HSE06 predicts that RbSeO₂F (space group Cc, #9) has a theoretical band gap of 4.05 eV.

r2SCAN predicts that Pt₂BiO₄ (space group I4₁/a, #88) has a spin polarisation of the current, negative for the minority spin of 0.0 %, a lowest plasma frequency of any direction of 0.63 eV, a highest plasma frequency of any direction of 3.03 eV, a resistivity times mean free path of 31.6 10⁻¹⁶ Ω m², a resistivity times mean free path, along the best axis of 22.6 10⁻¹⁶ Ω m² and a resistivity times mean free path, along the worst axis of 155.8 10⁻¹⁶ Ω m².

Boltzmann equation in PET-MAD, on a structure that the potential relaxed and DFT didn't predicts that TaNa₂Cs₃O₅ (space group C2/c, #15) (temperature: 300) has a mean width of the phonons, as a share of their frequency, at 300 K by the Boltzmann equation in a learned potential of 8.1 %.

r2SCAN+rVV10 predicts that LaI₂ (lanthanum diiodide) (space group I4/mmm, #139) has a density of 6.01 g/cm³, an energy above competing phases of 9 meV/atom, a cohesive energy of 4.02 eV/atom and a states at Fermi level of 0.38 per eV per atom.

r2SCAN gives TiScB₄ (space group P6/mmm, #191) a phonon-limited resistivity at 300 K along the best direction in r2SCAN of 6.75 μΩ cm.

r2SCAN gives Nb₃FeN₃ (space group Pmma, #51) a density of 7.72 g/cm³, an energy above competing phases of 337 meV/atom, a cohesive energy of 6.29 eV/atom and a states at Fermi level of 0.41 per eV per atom.

an independent-particle absorption spectrum (r2SCAN, shifted to HSE06's gap) gives Sn₂NaRbP₂ (space group P3̄m1, #164) a photon energy at which absorption reaches 1 per μm of 1.15 eV, an electronic permittivity by independent particles of 9.12 and a theoretical height of the onset of absorption above the band gap of 0.17 eV.

r2SCAN predicts that Hf4N5 (space group C2/m) has a volume of 12.7 Å³ per atom.